NiIr₃Sb₈ (P2/m); r²SCAN; volume: 22 Å^3/atom
Co₃Pt₅ (Cmmm); r²SCAN; degree of elongation of the equilibrium particle shape: 1.013; Wulff shape flatness: 1; Wulff-shape surface energy Σγ_hkl A_hkl/ΣA_hkl: 1.83 J m-2; nanoparticle formation energy (size 5 nm): 0.077 eV per atom; degree of sphericity of the equilibrium crystal habit: 0.91
Ga2O3 (Pbcn), start: r²SCAN; GW (G0W0 from r²SCAN); calculated band-gap energy: 5.0 eV; vs lab value: Ga2O3 (C2/m): band gap 4.9 eV (direct)
Ti2AlN (P63/mmc); the RPA on formation and cohesion (on r²SCAN's orbitals); cohesive energy in the random-phase approximation: 5.47 eV per atom
KAsSe2 (Cc); a fit to the RPA's screening (on r²SCAN's bands); inverse screening length μ: 1.15 Å⁻¹
Ba₂Ti₃Nb₄O₁₈ (P2₁/c); r²SCAN; magnetic moment: 0.0 μB/atom
Ta₂MnAl₃ (P6₃/mmc); r²SCAN+rVV10; largest atomic magnetic moment: 2.94 μB; saturation magnetisation μ_0M_s: 0.00 T; magnitude of the spin polarization at the Fermi level: 0.00 %; ferromagnetic stabilization energy relative to the lowest competing magnetic order: -163 meV per magnetic atom
Nd2O2(O2) (C2/m); r²SCAN; formation energy per atom: -3.1 eV per atom
orthorhombic CaZrO₃, (001) face; r²SCAN+U; E_surf: 1.3 J m-2
Fe₃Ni₄ (I4/mmm); r²SCAN; shear modulus G: 68 GPa; modulus of elasticity: 182 GPa
La3IrO7 (Cmcm); r²SCAN; formation energy per atom: -2.9 eV per atom
Mg₇Hf₂Ni₂ (Cmmm); r²SCAN; K_0: 58 GPa
ZnBeSi2N4 (Pc), elements: metals; r²SCAN; energy cost of the most favourable interchange of two atoms of different species: 0.30 eV
VO(PO₄) (P4/n); r²SCAN+rVV10; magnetic moment: 0.0 μB/atom
ScWB₃ (Cmcm); r²SCAN; magnetic moment: 0.0 μB/atom
GeSi2As3 (Cm), (010) surface; r²SCAN+D4; E_surf: 1.3 J m-2
ScAlB3 (Cmcm); r²SCAN; shear modulus G: 186 GPa; modulus of elasticity: 421 GPa
CaPd₅Ge₂ (I4/mmm); r²SCAN; formation energy per atom: -0.5 eV per atom
CaAs₂P (P-1), (100) face; r²SCAN+rVV10; valence band maximum below the vacuum level: 3.4 eV
κ-Zr₉Mo₄B, (20-21) face; r²SCAN; E_surf: 2.1 J m-2
rhombohedral Al₄C₃ (R-3m); HSE; calculated E_g (direct): 2.90 eV
CuSbF₆ (Fm-3m); HSE; calculated E_g (direct): 0.48 eV
La₂CuIn₃ (P3m1); r²SCAN; K_0: 59 GPa
BaPdSb₂ (Cmcm); r²SCAN+rVV10; crystal density: 7.23 g/cc; energy relative to competing phases: -31 meV atom⁻¹; cohesive energy of the solid: 3.98 eV per atom; DOS at the Fermi level: 0.29 per eV per atom